DFT results

Within r2SCAN+U+rVV10, KCuCoBr5 in C2/c is found to have a mean atomic volume of 28.5 A^3/atom.

Within r²SCAN, La2TiIr3Ge4 in P-4m2 is found to have an interband part of Im ε(ω) at a photon energy of 3 eV of 10 and an interband part of Im ε(ω) at a photon energy of 5 eV of 9.1.

Within r2SCAN+rVV10, Ag3TiSe4 in P-43m is found to have an interband part of Im ε(ω) at a photon energy of 0.5 eV of 4.3, an interband part of Im ε(ω) at a photon energy of 0.75 eV of 0.48, an interband part of Im ε(ω) at a photon energy of 1 eV of 0.00, an interband part of Im ε(ω) at a photon energy of 1.25 eV of 1.6, an interband part of Im ε(ω) at a photon energy of 1.5 eV of 2.6 and an interband part of Im ε(ω) at a photon energy of 2 eV of 0.26.

PaSc2Os3 in P-3m1 was studied in r²SCAN, where its average net Bader charge per Pa atom equals 1.40 e, its average net Bader charge per Sc atom equals 1.58 e and its average net Bader charge per Os atom equals -1.52 e.

Within r2SCAN+U+rVV10, HgMnF2 in R-3m is found to have a magnetic moment on the manganese atom of 4.28 Bohr magnetons and a magnetic moment on the fluorine atom of 0.08 Bohr magnetons.

Within HSE06, Nb2WO7F in Cmmm is found to have a maximum absolute local magnetic moment on W (atomic-sphere integration) of 0.42 Bohr magnetons.

Within r2SCAN+rVV10, NaHgAlCl6 in C2 is found to have an energy above the convex hull of 60 meV/atom, a crystal binding energy relative to isolated atoms of 3.04 eV atom⁻¹, a ρ of 2.99 g/cm^3 and a formation energy E_f calculated with spin–orbit coupling (SOC) of -1.543 eV atom⁻¹.

C3H10HgI3N in P21/c was studied in r2SCAN+rVV10, where its mean atomic volume equals 16.3 A^3/atom.

RbAcSnS3 in P21/m was studied in r2SCAN+rVV10, where its per-atom electron population of the occupied Rb(4p) states equals 6.0, its occupied Rb 4p band center relative to the valence band maximum equals -10.88 eV, its per-atom electron population of the occupied Ac(6d) states equals 1.7, its per-atom electron population of the occupied Ac(5f) states equals 0.5, its occupied Ac 5f band center relative to the valence band maximum equals -2.47 eV and its per-atom electron population of the occupied Sn(5s) states equals 1.6.

Within r²SCAN, Ca2Pd3Au3 in Pmmm is found to have a ħω_p of 4.61 eV, a root-mean-square Fermi velocity of 9.44 ×10⁵ m/s, a ρ_0λ product of 22.7 ×10⁻¹⁶ Ω m², a minimum plasma frequency of 4.49 eV, a maximum plasma frequency of 4.81 eV and a product of resistivity and electron mean free path along the most favourable axis of 21.1 ×10⁻¹⁶ Ω m².

Within r²SCAN, Eu(BH4)2 (europium borohydride) in Pbcn is found to have a mean Bader basin volume V_Bader of Eu of 19.8 Å3, a mean Bader basin volume V_Bader of B of 3.7 Å3 and a mean Bader basin volume V_Bader of H of 9.6 Å3.

Within r²SCAN, CeAu2In in Fm-3m is found to have a R at λ = 450 nm of 40 %, a R at λ = 550 nm of 56 %, a R at λ = 633 nm of 62 % and a R at λ = 650 nm of 65 %.

Within r²SCAN, CaLa4Al2 in R-3m is found to have an interband part of Im ε(ω) at a photon energy of 0.5 eV of 46, an interband part of Im ε(ω) at a photon energy of 0.75 eV of 37, an interband part of Im ε(ω) at a photon energy of 1 eV of 31, an interband part of Im ε(ω) at a photon energy of 1.25 eV of 31, an interband part of Im ε(ω) at a photon energy of 1.5 eV of 30 and an interband part of Im ε(ω) at a photon energy of 2 eV of 23.

Ba2CuZnCr2F14 in C2/c was studied in r2SCAN+U, where its formation energy per atom equals -3.19 eV atom⁻¹.

SrCaPd2As2 in P-3m1 was studied in r²SCAN, where its interband part of Im ε(ω) at a photon energy of 3 eV equals 7.0 and its interband part of Im ε(ω) at a photon energy of 5 eV equals 6.0.

PbSiF6 (lead silicofluoride) in R-3m was studied in r²SCAN, where its bulk/shear modulus ratio equals 2.74, its longitudinal elastic wave velocity (v_l) equals 4.27 km/s, its v_t equals 2.12 km/s, its Debye-averaged speed of sound equals 2.37 km/s, its T_Debye equals 308 K and its minimum lattice thermal conductivity equals 0.90 W/m-K.